First-principles data

crystal  system  theory  remark  result
amorphous mixed oxide of indium, gallium and zinc in the atomic proportions 2:3:1  O atom (bonded to 1 In and 2 Ga; 3.12 Å from the defect) at an O vacancy holding one H (charge +1; as H on metal; the missing O was bonded to 1 In and 2 Ga; nearest metals Ga at 1.8 Å, In at 2.2 Å, Ga at 2.9 Å, Ga at 3.4 Å and Ga at 3.6 Å)  LAK on r2SCAN geometries  such values missed their lab check; a learned potential made the glass; includes a lasting rearrangement of the glass  ¹⁷O quadrupolar coupling constant C_Q 6.10 MHz
low-density a-InGaZnO$_4$ (ρ = 5.24 g/cm³)  O atom (bonded to 2 In and 1 Ga at 1.90 to 2.12 Å), defect-free quenched configuration #4  LAK on r2SCAN geometries  such values missed their lab check; a learned potential made the glass  ¹⁷O quadrupolar coupling constant C_Q 3.36 MHz
amorphous mixed oxide of indium, gallium and zinc in the atomic proportions 3:1:1  O atom (bonded to 3 In and 1 Ga; 3.31 Å from the defect) at an O vacancy (charge +2; the missing O was bonded to 2 In, 1 Ga and 1 Zn; nearest metals Zn at 2.1 Å, In at 2.4 Å, Ga at 2.5 Å, In at 2.7 Å and Zn at 3.3 Å)  LAK on r2SCAN geometries  such values missed their lab check; a learned potential made the glass; includes a lasting rearrangement of the glass  ¹⁷O quadrupolar coupling constant C_Q -1.02 MHz
amorphous In-Ga-Zn oxide (In:Ga:Zn = 1:2:1)  O atom (bonded to 2 In and 2 Zn at 1.96 to 2.19 Å), defect-free, quenched sample 3  r2SCAN with semicore states  such values missed their lab check; a learned potential made the glass; the sign means little, as η is near 1  ¹⁷O quadrupolar coupling constant C_Q 1.42 MHz
amorphous mixed oxide of indium, gallium and zinc in the atomic proportions 5:1:3  O atom (neighbours Ga at 1.87 Å (which has 4 O), Zn at 1.88 Å (3 O), Zn at 1.91 Å (4 O); 2.86 Å from the defect) at an O vacancy (charge +2; the missing O was bonded to 2 In and 2 Zn; nearest metals In at 2.4 Å, Zn at 2.5 Å, Zn at 2.5 Å, In at 2.7 Å and Zn at 3.0 Å)  LAK on r2SCAN geometries  such values missed their lab check; a learned potential made the glass  ¹⁷O quadrupolar coupling constant C_Q 5.13 MHz; quadrupolar asymmetry 0.39
amorphous In-Zn-O with In:Zn = 1:2  O atom (bonded to 2 In and 2 Zn; 4.00 Å from the defect) at interstitial H (charge -1; as H on metal; nearest metals In at 1.9 Å, In at 1.9 Å, In at 3.1 Å, Zn at 3.1 Å and Zn at 3.2 Å)  HSE06 on r2SCAN geometries  such values missed their lab check; a learned potential made the glass; usually not the lowest form at this charge  ¹⁷O quadrupolar coupling constant C_Q -1.45 MHz
amorphous mixed oxide of indium, gallium and zinc in the atomic proportions 4:2:3  O atom (bonded to 3 In at 2.12 to 2.21 Å), defect-free quenched configuration #5  LAK on r2SCAN geometries  such values missed their lab check; a learned potential made the glass  ¹⁷O quadrupolar coupling constant C_Q 3.59 MHz
amorphous mixed oxide of indium, gallium and zinc in the atomic proportions 2:1:1  O atom (bonded to 1 In, 1 Ga and 1 Zn; 2.75 Å from the defect) at interstitial H (charge -1; as H on metal; nearest metals In at 1.8 Å, Ga at 2.6 Å, Zn at 2.7 Å, Zn at 2.7 Å and In at 2.7 Å)  HSE06 on r2SCAN geometries  such values missed their lab check; a learned potential made the glass; usually not the lowest form at this charge; includes a lasting rearrangement of the glass  ¹⁷O quadrupolar coupling constant C_Q 5.96 MHz
amorphous Ga-Zn-O with Ga:Zn = 1:1  O atom (bonded to 3 Ga; 3.85 Å from the defect) at interstitial H (charge -1; as H on metal; nearest metals Ga at 1.6 Å, Ga at 2.2 Å, Ga at 3.0 Å, Zn at 3.1 Å and Zn at 3.3 Å)  HSE06 on r2SCAN geometries  such values missed their lab check; a learned potential made the glass; usually not the lowest form at this charge  ¹⁷O quadrupolar coupling constant C_Q 6.03 MHz
amorphous In-Ga-Zn oxide (In:Ga:Zn = 5:1:6)  O atom (bonded to 1 In and 3 Zn; 3.84 Å from the defect) at interstitial H (charge +1; as a hydroxyl; nearest metals In at 2.5 Å, In at 2.7 Å, In at 2.7 Å, Zn at 2.8 Å and Zn at 3.0 Å)  DFT-r2SCAN  such values missed their lab check; a learned potential made the glass  ¹⁷O quadrupolar coupling constant C_Q -3.20 MHz; quadrupolar asymmetry 0.88
amorphous Ga-Zn-O with Ga:Zn = 1:2  O atom (bonded to 2 Ga and 1 Zn; to 2 Ga and 2 Zn without the defect; 3.46 Å from the defect) at an O vacancy holding one H (charge -1; as H on metal; the missing O was bonded to 1 Ga and 3 Zn; nearest metals Zn at 1.5 Å, Zn at 1.6 Å, Zn at 1.8 Å, Zn at 2.0 Å and Zn at 3.3 Å)  HSE06 on r2SCAN geometries  such values missed their lab check; a learned potential made the glass; metals trap two of the electrons, and in HSE06 such forms are almost never as stable as charge +1  ¹⁷O quadrupolar coupling constant C_Q 4.87 MHz
amorphous Ga-Zn oxide (Ga:Zn = 5:1)  O atom (bonded to 2 Ga; 3.99 Å from the defect) at an O vacancy holding one H (charge -1; as H on metal; the missing O was bonded to 2 Ga and 2 Zn; nearest metals Ga at 1.4 Å, Ga at 1.7 Å, Ga at 2.1 Å, Ga at 3.0 Å and Ga at 3.6 Å)  HSE06 on r2SCAN geometries  such values missed their lab check; a learned potential made the glass; metals trap two of the electrons, and in HSE06 such forms are almost never as stable as charge +1  ¹⁷O quadrupolar coupling constant C_Q 6.01 MHz
amorphous In-Zn-O with In:Zn = 2:1  O atom (bonded to 3 In and 1 Zn at 1.94 to 2.26 Å), defect-free quenched configuration #1  DFT-r2SCAN  such values missed their lab check; a learned potential made the glass  ¹⁷O quadrupolar coupling constant C_Q 2.72 MHz; quadrupolar asymmetry 0.13
amorphous mixed oxide of indium, gallium and zinc in the atomic proportions 1:1:4  O atom (bonded to 1 Ga and 2 Zn; 3.93 Å from the defect) at an O vacancy (charge 0; the missing O was bonded to 4 Zn; nearest metals Zn at 1.7 Å, Zn at 1.9 Å, Zn at 1.9 Å, Zn at 3.0 Å and In at 3.4 Å)  HSE06 on r2SCAN geometries  such values missed their lab check; a learned potential made the glass  ¹⁷O quadrupolar coupling constant C_Q -2.86 MHz
amorphous In-Zn-O with In:Zn = 5:1  O atom (neighbours Zn at 2.07 Å (which has 5 O), In at 2.10 Å (4 O), In at 2.21 Å (5 O), In at 2.22 Å (5 O); 3.75 Å from the defect) at interstitial H (charge -1; as H on metal; nearest metals In at 1.9 Å, In at 1.9 Å, Zn at 2.8 Å, Zn at 2.9 Å and In at 3.1 Å)  HSE06 on r2SCAN geometries  such values missed their lab check; a learned potential made the glass; usually not the lowest form at this charge; includes a lasting rearrangement of the glass  ¹⁷O quadrupolar coupling constant C_Q 2.11 MHz; quadrupolar asymmetry 0.22
amorphous In-Ga-Zn oxide (In:Ga:Zn = 2:2:1)  O atom (bonded to 1 In and 2 Ga at 1.82 to 2.05 Å), defect-free, quenched sample 3  DFT-r2SCAN  such values missed their lab check; a learned potential made the glass  ¹⁷O quadrupolar coupling constant C_Q 5.20 MHz; quadrupolar asymmetry 0.28
amorphous In-Ga-O with In:Ga = 3:1  O atom (bonded to 4 In; 3.85 Å from the defect) at an O vacancy (charge +2; the missing O was bonded to 2 In and 2 Ga; nearest metals In at 2.2 Å, Ga at 2.4 Å, In at 2.5 Å, Ga at 2.6 Å and Ga at 3.4 Å)  HSE06 on r2SCAN geometries  such values missed their lab check; a learned potential made the glass; includes a lasting rearrangement of the glass  ¹⁷O quadrupolar coupling constant C_Q -1.62 MHz
amorphous mixed oxide of indium, gallium and zinc in the atomic proportions 2:1:2  O atom (bonded to 2 In and 1 Zn; 2.98 Å from the defect) at interstitial H (charge -1; as a hydroxyl; nearest metals Zn at 2.3 Å, Ga at 2.5 Å, Ga at 2.5 Å, Zn at 2.6 Å and Zn at 2.8 Å)  DFT-r2SCAN  such values missed their lab check; a learned potential made the glass; metals trap two of the electrons, and in HSE06 such forms are almost never as stable as charge +1  ¹⁷O quadrupolar coupling constant C_Q 4.00 MHz; quadrupolar asymmetry 0.58
amorphous In-Ga-Zn oxide (In:Ga:Zn = 1:1:2)  O atom (bonded to 1 In, 1 Ga and 1 Zn; 2.81 Å from the defect) at interstitial H (charge -1; as H on metal; nearest metals Zn at 1.7 Å, In at 1.9 Å, Ga at 2.9 Å, Zn at 3.4 Å and Zn at 3.5 Å)  HSE06 on r2SCAN geometries  such values missed their lab check; a learned potential made the glass; usually not the lowest form at this charge  ¹⁷O quadrupolar coupling constant C_Q 4.83 MHz
amorphous In-Ga-O with In:Ga = 2:1  O atom (bonded to 3 In and 1 Ga; 2.55 Å from the defect) at interstitial H (charge -1; as H on metal; nearest metals In at 1.8 Å, In at 2.2 Å, In at 2.5 Å, In at 3.0 Å and In at 3.2 Å)  HSE06 on r2SCAN geometries  such values missed their lab check; a learned potential made the glass; usually not the lowest form at this charge; includes a lasting rearrangement of the glass  ¹⁷O quadrupolar coupling constant C_Q -3.57 MHz
a-In$_2$O$_3$  O atom (bonded to 4 In; 2.53 Å from the defect) at interstitial H (charge +1; as a hydroxyl; nearest metals In at 2.7 Å, In at 2.7 Å, In at 2.7 Å, In at 2.8 Å and In at 2.9 Å)  HSE06 on r2SCAN geometries  such values missed their lab check; a learned potential made the glass  ¹⁷O quadrupolar coupling constant C_Q 2.24 MHz
amorphous Ga-Zn-O with Ga:Zn = 1:5  O atom (bonded to 2 Ga and 1 Zn; 3.29 Å from the defect) at an O vacancy (charge 0; the missing O was bonded to 1 Ga and 2 Zn; nearest metals Ga at 1.6 Å, Zn at 1.7 Å, Zn at 2.4 Å, Zn at 2.8 Å and Zn at 2.8 Å)  DFT-r2SCAN  such values missed their lab check; a learned potential made the glass  ¹⁷O quadrupolar coupling constant C_Q 4.78 MHz; quadrupolar asymmetry 0.38
amorphous mixed oxide of indium, gallium and zinc in the atomic proportions 3:1:2  O atom (bonded to 2 In and 1 Ga; to 2 In, 1 Ga and 1 Zn without the defect; 2.36 Å from the defect) at an O vacancy (charge 0; the missing O was bonded to 2 In and 1 Ga; nearest metals In at 1.7 Å, In at 1.9 Å, Ga at 2.3 Å, In at 3.3 Å and In at 3.7 Å)  HSE06 on r2SCAN geometries  such values missed their lab check; a learned potential made the glass; it may ionize in a larger cell  ¹⁷O quadrupolar coupling constant C_Q -2.80 MHz
amorphous Ga2O3  O atom (bonded to 3 Ga; 2.89 Å from the defect) (the lower in coupling of 2 such) at an O vacancy (charge 0; the missing O was bonded to 4 Ga; nearest metals Ga at 1.4 Å, Ga at 2.0 Å, Ga at 2.1 Å, Ga at 2.2 Å and Ga at 3.4 Å)  HSE06 on r2SCAN geometries  such values missed their lab check; a learned potential made the glass  ¹⁷O quadrupolar coupling constant C_Q 4.39 MHz
amorphous In-Zn-O with In:Zn = 1:3  O atom (bonded to 1 In and 4 Zn; 3.07 Å from the defect) at an O vacancy (charge +2; the missing O was bonded to 3 In and 1 Zn; nearest metals Zn at 1.7 Å, In at 2.6 Å, In at 2.7 Å, In at 2.8 Å and Zn at 3.2 Å)  HSE06 on r2SCAN geometries  such values missed their lab check; a learned potential made the glass; includes a lasting rearrangement of the glass  ¹⁷O quadrupolar coupling constant C_Q 1.62 MHz
amorphous mixed oxide of indium, gallium and zinc in the atomic proportions 1:3:6  O atom (bonded to 1 In, 1 Ga and 1 Zn; 2.18 Å from the defect) at interstitial H (charge +1; as a hydroxyl; nearest metals Zn at 2.5 Å, Zn at 2.5 Å, Zn at 2.5 Å, In at 2.6 Å and Zn at 3.1 Å)  HSE06 on r2SCAN geometries  such values missed their lab check; a learned potential made the glass  ¹⁷O quadrupolar coupling constant C_Q 5.73 MHz
amorphous In-Zn-O with In:Zn = 1:5  O atom (bonded to 1 In and 3 Zn; 3.51 Å from the defect) at an O vacancy holding one H (charge -1; as H on metal; the missing O was bonded to 4 Zn; nearest metals Zn at 1.8 Å, Zn at 1.9 Å, Zn at 2.4 Å, Zn at 2.6 Å and Zn at 3.2 Å)  HSE06 on r2SCAN geometries  such values missed their lab check; a learned potential made the glass; it may ionize in a larger cell; metals trap two of the electrons, and in HSE06 such forms are almost never as stable as charge +1  ¹⁷O quadrupolar coupling constant C_Q 3.15 MHz